Simulation summary

amorphous-phase InGaZnO₄, O atom (neighbours Ga at 1.82 Å (which has 4 O), Zn at 2.04 Å (5 O), In at 2.10 Å (5 O)), defect-free, quenched sample 5, 1 eV broadening, energy scale calibrated to ZnO's measured peak / LAK with a full core hole on r2SCAN geometries (remark: not checked against measurements; a learned potential made the glass) / O K-edge absorption intensity at the top of peak 1 of 4 (as a cross section): 0.91 Mb / oxygen K-edge photoabsorption cross section at peak 2 of 4: 0.90 Mb / O K-edge XANES peak cross-section (peak 3 of 4): 0.87 Mb / σ_abs at the 4th of 4 O K-edge maxima: 0.42 Mb